Computed values

RS-DDH gives Mg3 N4 W1 (C2/m) a calculated minimum direct band gap of 4.042 eV.

PET-MAD-S 1.6+D3(BJ) (machine-learned potential) gives Lu2O3 (lutetium oxide) (Cmcm) ((010) biaxial strain, ε∥ = -3%, ε⊥ = 0) a total energy per atom referenced to zero strain of 28.55 meV/atom and a mean biaxial stress (tension positive) of -13.25 GPa.

DFT-LDA predicts that Al2 Ga1 Mn1 (P6_3/mmc) (magnetic ordering: 90° spiral) has a density of states within about 0.4 eV of the Fermi energy of 0.888 states/eV per atom and a max. atomic spin moment ms of 0.289 μB.

DFT (PBEsol) predicts that KBaAs (P-62m) has a me* of 0.16 mₑ.

r2SCAN meta-GGA predicts that Be1 Hg5 Te6 (P3m1) has a ΔEf of -0.18 eV per atom.

MACE-MPA-0 (machine-learned potential) gives Co1 In2 S4 (I-4) a G_VRH of 16.33 GPa, an isotropic Young's modulus in the Voigt–Reuss–Hill (VRH) scheme of 40.66 GPa, a second-order elastic constant C11 of 35.17 GPa, a second-order elastic constant C12 of 20.93 GPa, a second-order elastic constant C13 of 20.84 GPa and a second-order elastic constant C33 of 45.09 GPa.

r2SCAN meta-GGA gives Rb2CuCrI6 (P-3m1) an atomic volume of 37.7 Å3/atom.

r2SCAN meta-GGA gives Cu2 S2 Si1 Te1 (Imm2) a crystal density of 4.774 g cm⁻³, a mean NN distance of 2.256 Å, an a-axis length of 3.885 Å, a lattice constant b of 11.23 Å, a c of 5.530 Å and a Si-site bond length averaged over the 2 nearest neighbours of 2.125 Å.